Computed values

Task: estimate the HSE06 at r2SCAN's lattice result for a titanium-on-aluminum substitution neighboring a hydrogen interstitial defect in wurtzite aluminum nitride (defect charge -1, Cs point symmetry).
Answer: hydrogen–titanium bond distance in the defect center 1.730 Å